{"compound": "CuPt-ordered GaSb0.5As0.5", "space_group": "#160", "method": "r²SCAN", "E_form [eV atom⁻¹]": -0.30}
{"compound": "Mg7Be16Sb2Te23", "space_group": "P1", "method": "HSEsol", "E_form [eV atom⁻¹]": -0.53}
{"compound": "Ti5Si2N8", "space_group": "#164", "method": "r²SCAN", "E_form [eV atom⁻¹]": -1.65}
{"compound": "ScCo2In", "space_group": "Pmma", "method": "r²SCAN", "E_form [eV atom⁻¹]": -0.28}
{"compound": "RaBa3SrO(O2)4", "space_group": "I4mm", "method": "r²SCAN", "E_form [eV atom⁻¹]": -2.16}
{"compound": "TaCuO3", "space_group": "#148", "method": "r²SCAN+U+rVV10", "E_form [eV atom⁻¹]": -2.29}